Pca2₁ Hf0.75Zr0.25O2 with 12.5% Al on cation sites, compensated by vacancies on 3.12% of O sites, stress-free, one quasi-random Hf21Zr7Al4O62 cell by PBEsol (remark: not checked against measurements) → unit-cell parameter a 5.251 Å, unit-cell parameter b 4.983 Å, cell length c 5.034 Å
fcc Ir [Fm-3m] by PBEsol → a-axis lattice constant 3.8303 Å [experiment: a = 3.839 Å (fcc, synthetic)]
rock-salt GaN co-doped with 4.17 at.% Ca and 4.17 at.% Si (cation basis), stress-free, one quasi-random Ga44Ca2Si2N48 cell by LDA (remark: not checked against measurements) → unit-cell parameter a 4.201 Å
w-Al0.75Sc0.25N:(Ti,C) with Ti substituting 8.33% of cations and C substituting 8.33% of anions, stress-free, one quasi-random Al32Sc12Ti4C4N44 cell by HSE06 (remark: not checked against measurements) → unit-cell parameter a 3.262 Å, cell length c 4.957 Å